Relaxed structures from a DFT study of interstitial Mg at the threading edge (a-type) dislocation in AlN (P63mc)

They can include metastable forms and reference structures, such as a clean host or a free molecule. Learned potentials proposed many of the starting structures, and made any amorphous part.

The defect in the dipole's cell (Al340MgN340, charge -1, net moment 1 μB), relaxed in r2SCAN:
681
Lattice="26.4386 0 -0.0002 1.6211 26.9622 -0.0001 0 0 9.9566" pbc="T T T"
Al 22.198 16.198 0.001
Al 17.997 19.315 0
Al 19.735 22.056 0.04
N 8.983 9.048 1.827
N 23.591 18.977 1.818
N 20.806 19.063 1.836
N 24.496 21.893 1.847
N 22.192 0.124 1.908
N 18.907 0.152 1.908
N 25.525 0.278 1.9
N 15.57 0.36 1.902
N 2.402 0.452 1.899
N 5.704 0.615 1.902
N 12.254 0.57 1.902
N 8.977 0.676 1.904
N 20.566 2.797 1.898
N 23.806 2.821 1.903
N 0.651 2.948 1.901
N 17.318 2.88 1.904
N 3.966 3.12 1.903
N 14.014 3.068 1.905
N 7.319 3.317 1.906
N 10.662 3.296 1.906
N 19.008 5.501 1.9
N 22.183 5.468 1.898
N 25.372 5.519 1.9
N 15.804 5.62 1.905
N 2.165 5.653 1.904
N 12.52 5.84 1.913
N 5.465 5.871 1.913
N 8.982 6.244 1.94
N 20.657 8.178 1.891
N 23.718 8.179 1.891
N 17.617 8.268 1.892
N 26.772 8.274 1.892
N 14.627 8.444 1.889
N 3.336 8.461 1.887
N 6.209 8.75 1.863
N 11.752 8.725 1.865
N 19.21 10.945 1.885
N 22.188 10.881 1.884
N 25.172 10.938 1.884
N 1.683 11.111 1.885
N 16.27 11.117 1.886
N 4.588 11.362 1.879
N 13.368 11.351 1.881
N 7.485 11.606 1.865
N 10.479 11.6 1.866
N 20.714 13.613 1.876
N 23.664 13.601 1.876
N 17.796 13.792 1.882
N 26.593 13.765 1.88
N 3.06 14.009 1.883
N 14.889 14.012 1.884
N 5.987 14.218 1.878
N 11.969 14.217 1.879
N 8.98 14.288 1.877
N 22.187 16.257 1.864
N 19.297 16.445 1.867
N 25.093 16.394 1.867
N 1.544 16.665 1.883
N 16.399 16.683 1.885
N 4.483 16.861 1.883
N 13.465 16.869 1.884
N 7.472 16.963 1.883
N 10.48 16.965 1.883
N 17.962 19.34 1.883
N 26.409 19.316 1.885
N 2.92 19.503 1.883
N 15.015 19.526 1.885
N 5.93 19.621 1.886
N 12.01 19.634 1.887
N 8.972 19.666 1.887
N 19.827 21.914 1.871
N 16.747 22.134 1.868
N 27.584 22.088 1.876
N 4.266 22.229 1.889
N 7.401 22.317 1.892
N 10.531 22.332 1.892
N 13.649 22.268 1.889
N 18.717 24.616 1.903
N 25.615 24.568 1.911
N 2.491 24.757 1.897
N 15.411 24.832 1.899
N 5.746 24.904 1.897
N 8.969 24.982 1.898
N 12.178 24.959 1.898
N 22.166 24.322 2.061
Al 22.183 1.933 2.476
Al 18.934 1.963 2.477
Al 25.471 2.064 2.481
Al 2.34 2.235 2.482
Al 15.634 2.152 2.481
Al 5.67 2.413 2.482
Al 12.305 2.369 2.482
Al 8.986 2.485 2.482
Al 20.588 4.593 2.482
Al 23.784 4.616 2.484
Al 0.576 4.733 2.485
Al 17.384 4.677 2.484
Al 3.853 4.901 2.488
Al 14.125 4.854 2.488
Al 7.219 5.104 2.505
Al 10.778 5.079 2.51
Al 19.108 7.295 2.487
Al 22.187 7.261 2.487
Al 25.274 7.312 2.488
Al 1.905 7.439 2.491
Al 16.054 7.411 2.49
Al 4.904 7.629 2.493
Al 13.061 7.603 2.493
Al 7.722 7.929 2.499
Al 10.231 7.91 2.498
Al 20.682 9.968 2.487
Al 23.696 9.969 2.487
Al 17.689 10.062 2.488
Al 26.698 10.066 2.488
Al 14.741 10.243 2.487
Al 3.218 10.254 2.487
Al 6.117 10.518 2.483
Al 11.84 10.5 2.483
Al 8.98 10.743 2.481
Al 19.21 12.73 2.486
Al 22.187 12.661 2.485
Al 25.171 12.721 2.485
Al 1.675 12.903 2.485
Al 16.279 12.913 2.485
Al 4.584 13.146 2.485
Al 13.369 13.138 2.485
Al 10.458 13.348 2.487
Al 7.499 13.353 2.487
Al 20.697 15.382 2.485
Al 23.676 15.369 2.483
Al 26.607 15.548 2.482
Al 17.785 15.58 2.486
Al 3.068 15.8 2.485
Al 14.879 15.805 2.486
Al 6.001 15.99 2.487
Al 11.949 15.99 2.487
Al 8.976 16.056 2.487
Al 22.192 18.001 2.48
Al 19.304 18.209 2.497
Al 25.082 18.161 2.478
Al 1.501 18.461 2.485
Al 16.431 18.477 2.487
Al 4.453 18.645 2.484
Al 7.461 18.743 2.485
Al 10.483 18.746 2.485
Al 13.484 18.654 2.486
Al 18.171 21.121 2.491
Al 26.128 21.104 2.477
Al 2.744 21.286 2.476
Al 15.158 21.313 2.481
Al 5.854 21.406 2.479
Al 12.073 21.42 2.481
Al 8.968 21.452 2.481
Al 23.977 23.629 2.485
Al 20.368 23.677 2.496
Al 17.003 23.911 2.473
Al 27.326 23.859 2.47
Al 4.151 24.012 2.476
Al 7.372 24.105 2.478
Al 10.566 24.122 2.479
Al 13.763 24.056 2.477
Al 22.17 26.183 2.483
Al 18.82 26.406 2.474
Al 25.513 26.353 2.472
Al 2.401 26.537 2.477
Al 15.493 26.623 2.477
Al 5.703 26.693 2.478
Al 8.97 26.778 2.479
Al 12.216 26.756 2.478
Al 23.382 20.656 2.552
Al 20.909 20.706 2.76
N 7.691 7.838 4.35
N 8.979 10.714 4.337
N 22.145 17.98 4.332
N 18.927 1.995 4.39
N 22.187 1.965 4.389
N 25.475 2.095 4.389
N 15.63 2.178 4.392
N 2.344 2.266 4.391
N 5.674 2.44 4.396
N 12.298 2.396 4.396
N 8.986 2.508 4.397
N 20.589 4.611 4.387
N 23.786 4.636 4.387
N 17.385 4.695 4.39
N 0.574 4.754 4.388
N 3.849 4.924 4.393
N 14.127 4.875 4.394
N 7.233 5.135 4.401
N 10.755 5.115 4.401
N 19.112 7.295 4.38
N 22.188 7.264 4.38
N 25.271 7.314 4.38
N 1.891 7.433 4.377
N 16.068 7.403 4.379
N 4.872 7.605 4.37
N 13.092 7.579 4.372
N 10.263 7.824 4.35
N 17.683 10.047 4.376
N 20.679 9.959 4.375
N 23.698 9.961 4.375
N 26.704 10.054 4.375
N 3.224 10.234 4.373
N 14.735 10.222 4.375
N 6.121 10.49 4.362
N 11.836 10.471 4.364
N 22.186 12.646 4.369
N 19.197 12.71 4.371
N 25.18 12.705 4.37
N 1.691 12.881 4.372
N 16.264 12.891 4.375
N 4.6 13.123 4.37
N 13.354 13.115 4.372
N 7.507 13.332 4.36
N 10.449 13.327 4.361
N 20.681 15.356 4.36
N 23.676 15.352 4.358
N 26.622 15.524 4.367
N 17.772 15.559 4.373
N 3.082 15.778 4.373
N 14.865 15.782 4.374
N 6.011 15.973 4.37
N 8.976 16.042 4.369
N 11.939 15.972 4.371
N 25.076 18.131 4.351
N 19.31 18.198 4.369
N 1.5 18.44 4.372
N 16.427 18.456 4.374
N 4.457 18.633 4.375
N 13.479 18.641 4.376
N 7.462 18.735 4.376
N 10.481 18.737 4.376
N 23.223 20.631 4.352
N 18.196 21.111 4.376
N 26.092 21.093 4.388
N 2.737 21.284 4.384
N 15.163 21.308 4.385
N 5.853 21.408 4.383
N 12.074 21.419 4.383
N 8.969 21.454 4.383
N 20.346 23.629 4.403
N 23.997 23.642 4.419
N 16.999 23.916 4.389
N 27.333 23.874 4.387
N 4.154 24.028 4.387
N 7.374 24.119 4.387
N 10.567 24.133 4.387
N 13.763 24.067 4.388
N 22.164 26.24 4.417
N 18.814 26.424 4.387
N 25.519 26.387 4.387
N 2.406 26.567 4.389
N 15.487 26.647 4.391
N 5.708 26.719 4.39
N 8.973 26.799 4.391
N 12.214 26.776 4.391
Al 12.536 5.844 4.949
Al 5.448 5.878 4.947
Al 8.98 6.296 4.868
Al 22.193 0.148 4.966
Al 18.907 0.176 4.966
Al 25.515 0.3 4.967
Al 15.581 0.376 4.967
Al 2.397 0.477 4.969
Al 5.703 0.635 4.968
Al 12.258 0.588 4.967
Al 8.978 0.692 4.967
Al 20.567 2.808 4.968
Al 23.803 2.837 4.966
Al 17.324 2.896 4.966
Al 0.645 2.969 4.968
Al 3.961 3.144 4.967
Al 14.02 3.086 4.966
Al 7.318 3.34 4.961
Al 10.664 3.319 4.961
Al 19.014 5.505 4.968
Al 22.183 5.473 4.969
Al 25.366 5.528 4.968
Al 15.817 5.625 4.964
Al 2.152 5.663 4.964
Al 20.659 8.172 4.973
Al 23.717 8.176 4.973
Al 17.621 8.257 4.974
Al 26.767 8.268 4.973
Al 3.328 8.446 4.974
Al 14.635 8.427 4.974
Al 6.212 8.714 4.964
Al 11.749 8.689 4.965
Al 8.982 8.989 4.95
Al 19.204 10.931 4.976
Al 22.188 10.871 4.975
Al 25.177 10.927 4.975
Al 1.692 11.095 4.975
Al 16.261 11.098 4.975
Al 4.599 11.339 4.972
Al 13.357 11.327 4.973
Al 7.496 11.577 4.97
Al 10.466 11.57 4.97
Al 20.707 13.598 4.976
Al 23.668 13.591 4.974
Al 26.605 13.748 4.975
Al 17.784 13.774 4.976
Al 3.075 13.989 4.973
Al 14.874 13.99 4.974
Al 6 14.199 4.973
Al 11.955 14.196 4.974
Al 8.979 14.272 4.972
Al 22.176 16.252 4.964
Al 19.295 16.435 4.986
Al 25.098 16.38 4.974
Al 1.55 16.648 4.972
Al 16.39 16.663 4.975
Al 4.49 16.846 4.975
Al 13.456 16.852 4.976
Al 7.474 16.953 4.975
Al 10.476 16.954 4.975
Al 23.555 18.972 4.976
Al 20.827 19.124 5.008
Al 17.971 19.324 4.976
Al 26.381 19.301 4.965
Al 2.907 19.493 4.976
Al 15.02 19.513 4.979
Al 5.925 19.616 4.976
Al 12.012 19.627 4.977
Al 8.971 19.663 4.976
Al 19.907 21.832 5.015
Al 24.373 21.854 4.996
Al 16.773 22.133 4.997
Al 27.547 22.09 4.981
Al 4.253 22.236 4.975
Al 7.398 22.324 4.974
Al 10.533 22.336 4.974
Al 13.658 22.271 4.976
Al 22.172 24.374 4.955
Al 18.733 24.615 4.974
Al 25.602 24.586 4.962
Al 2.478 24.777 4.969
Al 15.422 24.847 4.969
Al 5.741 24.921 4.97
Al 8.969 24.996 4.97
Al 12.183 24.972 4.97
N 6.209 8.75 6.841
N 11.752 8.725 6.843
N 8.983 9.048 6.806
N 7.485 11.606 6.843
N 10.479 11.6 6.844
N 22.197 16.224 6.826
N 23.587 18.962 6.836
N 26.399 19.306 6.849
N 19.902 21.931 6.832
N 22.204 0.129 6.876
N 18.894 0.166 6.876
N 25.521 0.271 6.879
N 2.4 0.448 6.878
N 15.566 0.367 6.878
N 5.703 0.613 6.88
N 12.254 0.569 6.881
N 8.977 0.675 6.882
N 20.567 2.797 6.88
N 23.807 2.822 6.878
N 0.65 2.946 6.879
N 17.318 2.884 6.88
N 3.965 3.119 6.881
N 14.012 3.07 6.882
N 7.319 3.317 6.885
N 10.662 3.296 6.885
N 19.008 5.501 6.878
N 22.183 5.468 6.876
N 25.372 5.519 6.878
N 15.803 5.621 6.883
N 2.165 5.652 6.883
N 12.519 5.841 6.891
N 5.465 5.87 6.891
N 8.982 6.244 6.918
N 20.657 8.178 6.87
N 23.718 8.178 6.869
N 17.617 8.268 6.87
N 26.772 8.273 6.869
N 14.627 8.446 6.867
N 3.336 8.46 6.866
N 19.21 10.945 6.863
N 22.189 10.879 6.862
N 25.173 10.935 6.862
N 1.684 11.111 6.863
N 16.271 11.12 6.865
N 4.588 11.362 6.858
N 13.369 11.351 6.859
N 20.714 13.608 6.854
N 23.669 13.592 6.852
N 17.799 13.8 6.864
N 26.594 13.763 6.86
N 3.06 14.009 6.861
N 14.89 14.014 6.863
N 5.988 14.218 6.857
N 11.969 14.217 6.857
N 8.98 14.289 6.855
N 25.095 16.391 6.852
N 19.312 16.468 6.868
N 1.544 16.665 6.861
N 16.402 16.686 6.862
N 4.483 16.862 6.861
N 13.466 16.868 6.862
N 7.472 16.963 6.861
N 10.48 16.965 6.862
N 20.913 19.117 6.851
N 17.988 19.345 6.857
N 2.913 19.502 6.861
N 15.028 19.52 6.866
N 5.928 19.621 6.864
N 12.016 19.632 6.866
N 8.973 19.666 6.866
N 24.29 21.815 6.895
N 16.794 22.115 6.891
N 27.521 22.069 6.879
N 4.249 22.224 6.872
N 7.398 22.315 6.872
N 10.534 22.33 6.872
N 13.663 22.263 6.874
N 22.162 24.351 6.909
N 18.701 24.641 6.872
N 25.611 24.551 6.867
N 2.483 24.748 6.874
N 15.415 24.828 6.876
N 5.743 24.901 6.876
N 8.969 24.98 6.877
N 12.181 24.956 6.877
Al 22.18 17.962 7.427
Al 19.4 18.293 7.431
Al 18.356 21.126 7.415
Al 20.312 23.611 7.425
Al 17.017 23.904 7.446
Al 18.815 26.416 7.449
Al 22.187 1.934 7.462
Al 18.93 1.969 7.461
Al 25.469 2.06 7.459
Al 2.339 2.233 7.46
Al 15.632 2.157 7.458
Al 5.669 2.411 7.46
Al 12.305 2.368 7.46
Al 8.986 2.484 7.46
Al 20.588 4.594 7.462
Al 23.785 4.616 7.462
Al 0.575 4.732 7.463
Al 17.383 4.679 7.463
Al 3.852 4.899 7.466
Al 14.124 4.856 7.466
Al 7.218 5.104 7.484
Al 10.777 5.08 7.488
Al 19.107 7.296 7.466
Al 22.187 7.261 7.465
Al 25.275 7.311 7.466
Al 1.905 7.438 7.469
Al 16.054 7.412 7.469
Al 4.904 7.628 7.471
Al 13.061 7.604 7.471
Al 7.722 7.928 7.478
Al 10.231 7.91 7.476
Al 20.681 9.967 7.465
Al 23.697 9.968 7.465
Al 17.689 10.062 7.466
Al 26.699 10.065 7.466
Al 14.741 10.244 7.465
Al 3.218 10.253 7.465
Al 6.117 10.518 7.461
Al 11.841 10.5 7.461
Al 8.98 10.743 7.459
Al 19.21 12.73 7.463
Al 22.188 12.659 7.461
Al 25.173 12.716 7.462
Al 1.676 12.903 7.463
Al 16.282 12.918 7.463
Al 4.585 13.146 7.463
Al 13.37 13.139 7.463
Al 10.459 13.348 7.465
Al 7.499 13.353 7.465
Al 20.701 15.378 7.457
Al 23.681 15.357 7.456
Al 26.609 15.548 7.461
Al 17.796 15.598 7.46
Al 3.068 15.801 7.462
Al 14.884 15.808 7.462
Al 6.001 15.991 7.465
Al 11.951 15.99 7.465
Al 8.977 16.057 7.465
Al 25.078 18.163 7.459
Al 1.492 18.462 7.458
Al 16.466 18.484 7.458
Al 4.449 18.647 7.462
Al 7.46 18.744 7.463
Al 10.486 18.746 7.463
Al 13.495 18.654 7.462
Al 22.966 20.579 7.471
Al 26.014 21.066 7.451
Al 2.713 21.28 7.455
Al 15.191 21.305 7.453
Al 5.846 21.404 7.458
Al 12.081 21.419 7.459
Al 8.968 21.451 7.459
Al 23.987 23.612 7.464
Al 27.315 23.849 7.456
Al 4.146 24.008 7.455
Al 7.371 24.104 7.457
Al 10.567 24.12 7.457
Al 13.769 24.053 7.454
Al 22.162 26.219 7.464
Al 25.509 26.34 7.457
Al 2.398 26.53 7.456
Al 15.495 26.62 7.453
Al 5.702 26.691 7.457
Al 8.97 26.777 7.457
Al 12.217 26.754 7.457
N 4.872 7.605 9.349
N 7.691 7.838 9.328
N 10.263 7.824 9.329
N 6.121 10.49 9.34
N 11.836 10.472 9.342
N 8.979 10.714 9.315
N 22.187 12.642 9.347
N 19.196 12.708 9.349
N 25.186 12.697 9.348
N 4.6 13.123 9.349
N 7.507 13.332 9.339
N 10.449 13.327 9.339
N 20.689 15.346 9.339
N 23.693 15.328 9.337
N 26.622 15.529 9.346
N 17.777 15.568 9.348
N 6.012 15.974 9.348
N 8.976 16.043 9.347
N 11.94 15.972 9.349
N 22.203 17.896 9.303
N 25.069 18.149 9.332
N 19.36 18.234 9.331
N 1.497 18.437 9.35
N 22.885 20.651 9.333
N 24.108 23.598 9.339
N 20.196 23.66 9.333
N 22.162 26.365 9.343
N 18.915 2.02 9.372
N 22.202 1.985 9.371
N 25.477 2.095 9.367
N 15.623 2.191 9.37
N 2.344 2.265 9.369
N 5.674 2.439 9.374
N 12.297 2.398 9.374
N 8.985 2.507 9.375
N 20.59 4.616 9.366
N 23.79 4.641 9.366
N 17.381 4.702 9.368
N 0.575 4.754 9.366
N 3.849 4.924 9.371
N 14.124 4.88 9.372
N 7.232 5.135 9.379
N 10.754 5.116 9.379
N 19.111 7.296 9.359
N 22.188 7.265 9.359
N 25.272 7.315 9.358
N 1.892 7.433 9.356
N 16.066 7.406 9.357
N 13.091 7.581 9.35
N 17.682 10.047 9.354
N 20.679 9.958 9.354
N 23.699 9.959 9.353
N 26.706 10.052 9.353
N 3.224 10.235 9.352
N 14.735 10.224 9.353
N 1.692 12.883 9.351
N 16.265 12.894 9.353
N 13.354 13.116 9.35
N 3.084 15.777 9.351
N 14.868 15.785 9.353
N 16.453 18.459 9.354
N 4.455 18.633 9.353
N 13.488 18.639 9.354
N 7.462 18.735 9.354
N 10.484 18.737 9.354
N 26.02 21.048 9.353
N 18.297 21.089 9.355
N 2.716 21.277 9.359
N 15.182 21.297 9.358
N 5.848 21.406 9.36
N 12.08 21.417 9.361
N 8.969 21.453 9.36
N 16.987 23.921 9.369
N 27.339 23.867 9.368
N 4.154 24.025 9.365
N 7.374 24.118 9.365
N 10.567 24.132 9.365
N 13.762 24.064 9.366
N 25.518 26.38 9.37
N 18.804 26.462 9.367
N 2.405 26.563 9.367
N 15.485 26.649 9.369
N 5.708 26.717 9.369
N 8.972 26.798 9.369
N 12.214 26.775 9.369
Al 8.981 6.295 9.846
Al 18.925 0.194 9.935
Al 22.177 0.157 9.934
Al 25.512 0.297 9.943
Al 15.574 0.393 9.944
Al 2.396 0.475 9.947
Al 5.703 0.635 9.946
Al 12.257 0.59 9.945
Al 8.978 0.692 9.945
Al 20.568 2.81 9.941
Al 23.808 2.843 9.946
Al 17.318 2.905 9.945
Al 0.646 2.968 9.946
Al 3.961 3.143 9.945
Al 14.016 3.092 9.944
Al 7.318 3.339 9.939
Al 10.663 3.32 9.939
Al 19.013 5.506 9.946
Al 22.184 5.474 9.947
Al 25.368 5.53 9.946
Al 15.814 5.628 9.943
Al 2.152 5.663 9.943
Al 12.534 5.846 9.927
Al 5.448 5.878 9.926
Al 6.213 8.713 9.943
Al 11.748 8.69 9.943
Al 8.981 8.989 9.928
Al 7.496 11.577 9.948
Al 10.466 11.57 9.949
Al 19.303 16.431 9.939
Al 25.095 16.387 9.948
Al 23.54 18.997 9.916
Al 24.3 21.837 9.903
Al 16.777 22.129 9.929
Al 27.51 22.075 9.934
Al 4.243 22.232 9.948
Al 13.665 22.268 9.949
Mg 22.174 24.34 9.894
Al 25.605 24.564 9.945
Al 18.696 24.672 9.937
Al 2.479 24.771 9.948
Al 15.414 24.85 9.947
Al 5.741 24.919 9.949
Al 8.969 24.995 9.948
Al 12.182 24.971 9.948
Al 20.659 8.172 9.951
Al 23.718 8.175 9.951
Al 17.62 8.258 9.952
Al 26.769 8.268 9.952
Al 3.328 8.447 9.952
Al 14.634 8.429 9.952
Al 19.204 10.93 9.954
Al 22.189 10.868 9.954
Al 25.179 10.923 9.954
Al 1.692 11.096 9.953
Al 16.261 11.1 9.952
Al 4.599 11.339 9.951
Al 13.357 11.328 9.951
Al 20.706 13.589 9.954
Al 23.675 13.576 9.954
Al 17.786 13.776 9.951
Al 26.605 13.75 9.952
Al 3.076 13.988 9.951
Al 14.874 13.991 9.952
Al 6 14.199 9.952
Al 11.955 14.196 9.952
Al 8.979 14.273 9.951
Al 1.553 16.646 9.951
Al 16.392 16.664 9.953
Al 4.49 16.846 9.953
Al 13.456 16.851 9.954
Al 7.475 16.953 9.953
Al 10.476 16.954 9.953
Al 20.913 18.955 9.955
Al 26.383 19.29 9.953
Al 2.904 19.491 9.953
Al 15.03 19.506 9.954
Al 5.925 19.616 9.954
Al 12.016 19.625 9.953
Al 8.972 19.662 9.953
Al 7.396 22.322 9.95
Al 10.535 22.335 9.951
